Computed values

| Crystal | Space group | System | Theory | Calculated smallest direct gap [eV] |
|---|---|---|---|---|
| Pb2SnSeTe2 | #44 | (010) biaxial strain, ε = -0.8% | r²SCAN | 0.381 |
| Y2ScInN4 | #12 | - | r²SCAN0 | 3.424 |
| Al2B3N5 | R3m | - | rSCAN | 4.256 |
| GaSe | - | free-standing 2D crystal | HSE06@PBE | 2.891 |
| Si2GeO6 | #5 | - | HSE06@PBE | 6.961 |
| ZrMoO5 | I4mm | - | PBEsol | 0.847 |
| ordered HgBr0.5I0.5 | #107 | - | HSE06@PBE | 3.096 |
| Ge6STe5 | #1 | (001) biaxial strain, ε = +1.5% | PBEsol | 0.590 |
| β-K2Hg3Ge2S8 | - | +3% strain along the [100] axis, no transverse cell relaxation | PBE | 2.158 |
| WSTe | #160 | (0001) biaxial strain, ε = -0.5% | HSE06@PBE | 1.933 |
| ordered Sb2Se0.5Te2.5 | #1 | (100) biaxial strain, ε = +1% | rev-vdW-DF2 | 0.167 |
| ordered InP0.375As0.625 | #6 | ordering with Pm symmetry, 46% of pairs unlike | HSE06 | 0.718 |
| BaCaOS | #160 | - | HSE06@PBE | 3.813 |
| LaY3O6 | #6 | - | PBE0 | 6.221 |
| RbAgO | #139 | starting from the I-4m2 structure | PBEsol | 1.504 |
| HfSnO4 | #65 | -2.25% biaxial (001) strain at constant perpendicular cell length | PW91 | 2.697 |